Computed values

a-Ga-Zn-O (cation ratio Ga:Zn = 5:1), Ga atom (bonded to 4 O; 3.89 Å from the defect) at an O vacancy holding one H (charge +1; as H on metal; the missing O was bonded to 3 Ga; nearest metals Ga at 1.7 Å, Ga at 2.7 Å, Ga at 2.8 Å, Ga at 3.1 Å and Ga at 3.4 Å) / DFT-r2SCAN (remark: not checked against measurements; a learned potential made the glass; without the cell's charged background, about 0.2 eV higher per unit of positive charge; with the core hole its sign may differ) / initial-state Ga 1s core-level shift (CLS) from the mean Ga binding energy in the defect-free film: -0.03 eV / initial-state Ga 1s core-level binding energy shift relative to the same atom in the defect-free structure: -0.02 eV